ωB97M-V//r2SCAN+rVV10 run on mono-H-terminated Si(100)-(2×1) (one H bonded to each dimer atom), etch step (*Si)2(*SiH)SiF + HCl(g) → (*Si)2SiClF + *SiH2 (HCl breaking the Si-Si dimer bond), lateral cell area of 1.18 nm² (remark: r2SCAN+rVV10 missed its lab check on barriers) finished: activation energy from the adsorbed state = 1.57 eV, E_TS − E_separated reactants = 1.33 eV, reverse reaction barrier = 2.55 eV, overall activation barrier (maximum energy increase from any state to a subsequent one) = 1.57 eV
rev-vdW-DF2//r2SCAN+rVV10 run on α-cristobalite SiO2(101) with 4.9 single silanols per nm², etch step (*O)2SiF2 + HCl(g) + H2O(g) → (*O)SiClF2 + *OH + H2O(g) (HCl breaking the Si-O back bond, with H2O as the proton's relay; once the site has reacted with 1 HF), 1.63 nm² cell (remark: r2SCAN+rVV10 missed its lab check on barriers; a higher saddle may lie on the way; the saddle covers only a later part of the step; the saddle covers only part of the step) finished: activation barrier relative to the initial state = 1.02 eV, E_TS − E_separated reactants = 0.07 eV, transition-state energy relative to the adsorbed products = 0.34 eV